With DFT-HSE06, we obtain for Al1 F6 Y1 [No. 225] (ε_biax = +1.5% in the (001) plane) an atomic volume of 16.2 Å³ per atom.
With DFT-HSE06, we obtain for As2 La2 O2 Pd1 Zn1 [No. 115] a B0 of 79 GPa.